Calculated properties

* trigonal V<sub>2</sub>Pd<sub>3</sub>S<sub>8</sub> [P-3m1]: r2SCAN+D3(BJ)-ATM volume per atom 22.4 A^3/atom